According to GGA-PBE, a (100)-oriented surface of La₄N₂Se₃ (Pnnm) (14.4 Å thick film) has a mean distance to the nearest neighbour of 2.547 Å, a distance between the film's outermost nuclei of 13.89 Å and a shortest distance between two atoms of 2.261 Å. According to GGA-PBE, a (110)-oriented surface of B2 MgY (8.1 Å thick film) has a work function of 3.56 eV. At the PET-OMat-S (machine-learned potential) level, an arsenic dopant on a sulfur site (As_S) in vysotskite (palladium sulfide) (1 of 16 replaced) shows a substitution energy of 0.88 eV. According to HSE06@PBE, a sheet of MoS2 has an ionization energy of 6.07 eV.